compound	space group	functional	result
NaSrYH6	P3	r2SCAN shifted to the HSE06 gap	index of refraction at 589 nm for light polarized perpendicular to the c-axis 1.99; refractive index at 589 nm for light polarized along c 2.01
C6H16N2O6P2Pb	C2/c	r2SCAN shifted to the HSE06 gap+SOC	refractive index at 589 nm nearly normal to the ab plane 1.71; refractive index along the b axis at 589 nm 1.74; index of refraction at 4° to the a-axis for a wavelength of 589 nm 1.75
BaCeAcN3	P21/m	r2SCAN shifted to the HSE06 gap	refractive index along the b axis at 589 nm 3.20; index of refraction at 16° to the a-axis for a wavelength of 589 nm 3.23; n at 589 nm along the indicatrix axis 28° from the crystallographic c axis 3.36
BaCuScTe3	Cmcm	r2SCAN+rVV10 shifted to the HSE06 gap	na(589 nm) 3.63; refractive index along the b axis at 589 nm 3.26; refractive index at 589 nm for light polarized along c 4.07
CrVO2Br2	Pmm2	r2SCAN+U+rVV10 shifted to the HSE06 gap	na(589 nm) 2.29; refractive index along the b axis at 589 nm 2.12; refractive index at 589 nm for light polarized along c 2.19
CsH2BrF8	C2/m	r2SCAN shifted to the HSE06 gap	refractive index along the b axis at 589 nm 1.59; index of refraction at 16° to the a-axis for a wavelength of 589 nm 1.60; n at 589 nm along the indicatrix axis 30° from the crystallographic c axis 1.62
CdAl4As4S	R3m	r2SCAN shifted to the HSE06 gap	index of refraction at 589 nm for light polarized perpendicular to the c-axis 2.97; refractive index at 589 nm for light polarized along c 3.01
Ca5AsN5	Pbcm	r2SCAN shifted to the HSE06 gap	na(589 nm) 2.36; refractive index along the b axis at 589 nm 2.41; refractive index at 589 nm for light polarized along c 2.35
Ba3SbP	P21/c	r2SCAN+rVV10 shifted to the HSE06 gap	n at 589 nm along the indicatrix axis 28° from the crystallographic c axis 3.49; refractive index along the b axis at 589 nm 3.47; index of refraction at 18° to the a-axis for a wavelength of 589 nm 3.91
Sr3PtSb2	Pnma	r2SCAN shifted to the HSE06 gap+SOC	na(589 nm) 3.89; refractive index along the b axis at 589 nm 3.83; refractive index at 589 nm for light polarized along c 4.01
Ra2LaMoO6	C2/m	r2SCAN+U shifted to the HSE06 gap	index of refraction at 589 nm along a principal axis tilted 4° from b 2.27; n at 589 nm along the indicatrix axis 11° from the crystallographic c axis 2.27; principal refractive index at 589 nm (axis close to the bc-plane normal) 2.30
Sr2PdPuO6	R-3	r2SCAN shifted to the HSE06 gap	index of refraction at 589 nm for light polarized perpendicular to the c-axis 5.55; refractive index at 589 nm for light polarized along c 4.00
ScOI	C2/m	r2SCAN+rVV10 shifted to the HSE06 gap	n(589 nm) for E ⊥ bc 2.21; refractive index along the b axis at 589 nm 2.21; refractive index at 589 nm for light polarized along c 2.31
Na3LiPb3O8	R-3m	r2SCAN shifted to the HSE06 gap	index of refraction at 589 nm for light polarized perpendicular to the c-axis 2.18; refractive index at 589 nm for light polarized along c 2.03
Ca5CrN5	Pbcm	r2SCAN shifted to the HSE06 gap	na(589 nm) 1.98; refractive index along the b axis at 589 nm 2.26; refractive index at 589 nm for light polarized along c 1.86
Cs3Sc2PuS6	C2/m	r2SCAN+rVV10 shifted to the HSE06 gap	refractive index at 589 nm nearly normal to the ab plane 2.23; index of refraction at 589 nm along a principal axis tilted 37° from b 2.42; index of refraction at 36° to the a-axis for a wavelength of 589 nm 2.42
KZnMnBr5	C2/c	r2SCAN+U+rVV10 shifted to the HSE06 gap	index of refraction at 6° to the a-axis for a wavelength of 589 nm 1.87; refractive index along the b axis at 589 nm 1.88; refractive index at 589 nm nearly normal to the ab plane 1.91
Y3MoO6	R-3	r2SCAN+U shifted to the HSE06 gap	index of refraction at 589 nm for light polarized perpendicular to the c-axis 2.09; refractive index at 589 nm for light polarized along c 2.08
VBr2	P-3m1	r2SCAN+U+rVV10 shifted to the HSE06 gap	index of refraction at 589 nm for light polarized perpendicular to the c-axis 2.04; refractive index at 589 nm for light polarized along c 1.96
Ca2CrO4	Pna21	r2SCAN+U shifted to the HSE06 gap	na(589 nm) 2.00; refractive index along the b axis at 589 nm 2.02; refractive index at 589 nm for light polarized along c 1.99
Cs2Pb2BrCl5	Amm2	r2SCAN shifted to the HSE06 gap+SOC	na(589 nm) 2.16; refractive index along the b axis at 589 nm 2.20; refractive index at 589 nm for light polarized along c 2.07
RaSr2CoO5	I4/mcm	r2SCAN+U shifted to the HSE06 gap	index of refraction at 589 nm for light polarized perpendicular to the c-axis 2.33; refractive index at 589 nm for light polarized along c 2.52
CuH2P2O7	C2/c	r2SCAN+rVV10 shifted to the HSE06 gap	refractive index along the b axis at 589 nm 1.63; n at 589 nm along the indicatrix axis 31° from the crystallographic c axis 1.63; index of refraction at 13° to the a-axis for a wavelength of 589 nm 1.66
C6H4CuN6O4	C2/m	r2SCAN+rVV10 shifted to the HSE06 gap	index of refraction at 24° to the a-axis for a wavelength of 589 nm 1.67; n at 589 nm along the indicatrix axis 41° from the crystallographic c axis 1.81; refractive index along the b axis at 589 nm 1.92
YAg3F6	R-3c	r2SCAN shifted to the HSE06 gap	index of refraction at 589 nm for light polarized perpendicular to the c-axis 1.66; refractive index at 589 nm for light polarized along c 1.71
C10H24AlN3	P-1	r2SCAN+rVV10 shifted to the HSE06 gap	index of refraction at 589 nm along a principal axis tilted 28° from b 1.63; n at 589 nm along the indicatrix axis 47° from the crystallographic c axis 1.64; index of refraction at 589 nm along another principal axis inclined at 47° to c 1.64
Al2VCl8	C2/c	r2SCAN+U+rVV10 shifted to the HSE06 gap	principal refractive index at 589 nm (axis close to the bc-plane normal) 1.70; refractive index along the b axis at 589 nm 1.72; n at 589 nm along the indicatrix axis 3° from the crystallographic c axis 1.73
C8H22I6N2Pb	P21/c	r2SCAN shifted to the HSE06 gap+SOC	refractive index along the b axis at 589 nm 2.15; n at 589 nm along the indicatrix axis 30° from the crystallographic c axis 2.18; index of refraction at 32° to the a-axis for a wavelength of 589 nm 2.24
Li3NdHo2Te6	C2/m	r2SCAN+rVV10 shifted to the HSE06 gap	n(589 nm, E ⊥ ab) 3.00; refractive index along the b axis at 589 nm 3.26; na(589 nm) 3.26
Ba2CdSe3	Pnma	r2SCAN+rVV10 shifted to the HSE06 gap	na(589 nm) 2.54; refractive index along the b axis at 589 nm 2.56; refractive index at 589 nm for light polarized along c 2.53
Ca2RhRuO6	P21/c	r2SCAN shifted to the HSE06 gap	n at 589 nm along the indicatrix axis 5° from the crystallographic c axis 3.17; refractive index along the b axis at 589 nm 3.14; principal refractive index at 589 nm (axis close to the bc-plane normal) 3.46
MnAuF6	C2/c	r2SCAN+U shifted to the HSE06 gap	refractive index along the b axis at 589 nm 1.85; index of refraction at 46° to the a-axis for a wavelength of 589 nm 1.96; n at 589 nm along the indicatrix axis 42° from the crystallographic c axis 2.67